First-principles data

* CdMg₃O₄ (space group C2/m, #12): mBJ electron effective mass 0.39 electron masses